Computed values

## monoclinic ordered Sc0.125Al0.875N (space group Cm), W on the Al site, ordered-alloy cell, site 2a, N coordination number 4, mean interatomic distance to these N atoms 1.91 Å
r2SCAN results
remark: this charge state isn't settled
tungsten Bader net charge at a total defect charge of 0: 1.61 e

## CF2 adsorbed on bare Cu(100), coverage 0.99 per nm², intact
rev-vdW-DF2 results
remark: the same calculation in r2SCAN+rVV10 missed its lab check
adsorption energy (negative if bound): -1.65 eV

## amorphous InGaZnO4 of low density (5.24 g/cm³), O atom (bonded to 1 In, 1 Ga and 1 Zn; 3.00 Å from the defect) at interstitial H (charge +1; as a hydroxyl; nearest metals Ga at 2.5 Å, Ga at 2.6 Å, Zn at 2.6 Å, In at 2.7 Å and Ga at 2.9 Å)
HSE06 on r2SCAN geometries results
remark: such values missed their lab check; a learned potential made the glass
nuclear quadrupole coupling constant C_Q of ¹⁷O: -4.84 MHz

## otherwise Cl-terminated Si(001)-(2×1) with rebonded SB steps, reaction CH3* + H* → CH4(g) (recombinative desorption) at two neighbouring rebonded atoms at a step's foot (Ge-CH3 and Ge-H), surface cell area 4.73 nm²
RPBE//r2SCAN+rVV10 results
remark: r2SCAN+rVV10 missed its lab check on barriers; a state with two lone dangling bonds may have a lower, spin-polarized form
ΔE‡: 2.21 eV
activation energy of the reverse reaction starting from the adsorbed products: 1.34 eV

## the reaction Ti(N(CH3)2)(NH3)* → Ti(N(CH3)2)(NH2)* + H* on N/Ti-terminated TiN(100)
harmonic transition-state theory on rev-vdW-DF2 results
remark: this method missed its lab check on barriers; the barrier may be too low, as DFT didn't follow the whole path
log10 of the forward rate coefficient in s⁻¹ at 200 °C: 10.1
log10 of the forward rate coefficient in s⁻¹ at 300 °C: 10.6
log10 of the forward rate coefficient in s⁻¹ at 400 °C: 10.9
common logarithm of the rate constant of the back reaction in s⁻¹ per site, at 300 °C and unit coverages: 3.5

## monolayer WS2 on a polar monolayer of CuInP2S6, 2×2 on 1×1 cells, the polar layer strained to fit, as the polar layer's dipole switches from away from WS2 to toward it
r2SCAN+rVV10 results
remark: not checked against measurements
energy change per unit area: -1.64 meV Å⁻²
change in the vacuum-to-vacuum electrostatic potential difference, Δ(φ_above − φ_below): 0.988 V
change in valence band offset (WS2 VBM minus polar-layer VBM): -0.453 eV
change in the conduction band discontinuity ΔEc (WS2 minus polar layer): -0.518 eV
average ESP shift at WS2 sites relative to polar-layer sites: 0.487 V

## ordinary Si-Si bond close to the interface of SiO2 with Si0.75Ge0.25(001) coherently strained to Si, 1.6 Å into the Si0.75Ge0.25 from interface 1, total charge +1, reaction: Si-H-Si → Si-Si + H on a nearby anion
HSE06 results
remark: one path at one site in one model; not checked against measurements
forward reaction barrier: 1.45 eV

## gas-phase dissociative ionization e⁻ + RhCp(CO)(CNMe) → RhCp(CO)⁺ + CNMe + 2 e⁻, CNMe: methyl isocyanide
PBE0-D3(BJ)//ωB97X-D3(BJ) results
remark: not checked against measurements
0 K thermochemical limit for the reaction: 9.23 eV

## reaction Rh(CH2CHCHCH2)Cp(g) + 9 O2(g) → Rh(s) + 9 CO2(g) + 11/2 H2(g)
rev-vdW-DF2 results
remark: this method missed its lab check, putting depositions too far uphill
reaction energy (electronic): -36.70 eV
ΔrG at 200 °C, pi = 1 bar for every gas: -39.66 eV
ΔrG at 300 °C, pi = 1 bar for every gas: -40.13 eV
ΔrG at 400 °C, pi = 1 bar for every gas: -40.63 eV

## tetragonal WSi2 (space group I4/mmm), freestanding 0.23 nm thick membrane with (110) surface orientation, made, conduction along [1-1-1] at 300 K, thickness of 1 atomic plane
PBEsol on rescaled r2SCAN geometries results
remark: not checked against measurements
ballistic conductance per unit width at E − EF = -0.2 eV: 4.55 G₀/nm
ballistic conductance per unit width at E − EF = -0.1 eV: 4.90 G₀/nm
ballistic conductance per unit width at E − EF = +0.1 eV: 5.11 G₀/nm
ballistic conductance per unit width at E − EF = +0.2 eV: 4.87 G₀/nm

## C-type Y2O3, Al interstitial defect
r2SCAN results
remark: this charge state isn't settled
aluminum Bader net charge at a total defect charge of 0: 1.30 e
aluminum Bader net charge at a total defect charge of -1: 0.24 e

## atomic carbon adsorbed as a layer on Al/Ni-terminated NiAl(110), 0.94 nm² surface supercell
optB88-vdW//rev-vdW-DF2 results
remark: not checked against measurements; the surface itself rearranges; lies above a mixture of thinner and denser layers in rev-vdW-DF2
adlayer formation energy per adsorbate at 5.3/nm², with gaseous CH4 and H2 as reference states: 2.65 eV